DFT results

When K₅AgO₂Te [P4/mmm] is calculated with GW (G₀W₀@HSE06), the computed energy band gap is 3.14 eV.

We ran r2SCAN+rVV10 on AsSeBr [P3m1] and found that its computed energy band gap is 1.23 eV.

We ran DD-RSH-CAM on BaMgSeSO₈ [R3] (at 10 GPa) and found that its computed energy band gap is 9.41 eV.

When In₆AlAs₆P [R3m] (-3% biaxial strain in the (0001) plane) is calculated with HSE06, the computed energy band gap is 0.78 eV.

We ran BLYP on Hf3SiC [Cmcm] and found that its computed energy band gap is 0.00 eV.

When UAsTe [P4/nmm] (+4.5% biaxial strain in the (001) plane) is calculated with LDA, the computed energy band gap is 0.00 eV. Experimentally, unstrained UAsTe (UGeTe type, I4/mmm) has a band gap of 0 eV (metallic, no gap).

We ran MS-PBEl on ZrTiPd₂ [P4/mmm] (-0.5% biaxial strain in the (001) plane) and found that its computed energy band gap is 0.00 eV.

When CsAlSe3 [Cc] is calculated with HSE06, the computed energy band gap is 2.86 eV.

When Au₂CuPbTe₄ [I4̄2m] is calculated with OFR2, the computed energy band gap is 0.00 eV.

When ZrPd [P4/nmm] is calculated with PBEsol, the computed energy band gap is 0.00 eV.

We ran HSE12s on gamma-TiCu [P4/nmm] (+2.25% shear strain between [110] and [001]) and found that its computed energy band gap is 0.00 eV.

We ran WC on CaRhFeAsP [Imm2] (+2.25% shear strain between [010] and [001]) and found that its computed energy band gap is 0.00 eV.